HSE06 ΔSCF on r2SCAN+rVV10 geometries run on bare monoclinic HfO2(-111), F atom (in F4Ta; bonded to Ta, and to Hf of the surface; F-Ta 2.00 Å, F-surface Hf 2.20 Å) of reacted TaF5 (split into F4Ta (on Hf and O) and F (on Hf)), coverage 0.76 per nm² (remark: not checked against measurements; other products may be lower) finished: core-level F 1s binding-energy shift (relative to F bonded to Ta in gaseous TaF5, a mean over 5 such atoms) = -2.41 eV
r2SCAN ΔSCF on r2SCAN+rVV10 geometries run on low-cristobalite SiO₂ (101) facet terminated by single silanols at 4.9/nm², F atom (in F4P; bonded to P; F-P 1.55 Å; one of 2 alike) of reacted PF5 (split into F4HOP (with OH from the slab, with no bond to the surface) and F (on Si)), 0.61 nm⁻² coverage (remark: not checked against measurements; other products may be lower) finished: core-level F 1s binding-energy shift (relative to F bonded to P in gaseous PF5, a mean over 5 such atoms) = -1.15 eV, initial-state part of the F 1s shift (relative to F bonded to P in gaseous PF5, a mean over 5 such atoms) = -0.43 eV, final-state (screening) part of the F 1s shift (relative to F bonded to P in gaseous PF5, a mean over 5 such atoms) = -0.72 eV
HSE06 ΔSCF on r2SCAN+rVV10 geometries run on hydroxylated wurtzite ZnO(0001), with 5.6 bridging OH per nm², F atom (bonded to 2 Zn of the surface) of reacted NF3 (split into NO (with O from the slab, on O) and 3 × F (on Zn)), coverage 0.92 per nm² (remark: not checked against measurements; the slab has an unscreened polarization field; other products may be lower) finished: core-level F 1s binding-energy shift (relative to F bonded to N in gaseous NF3) = -8.42 eV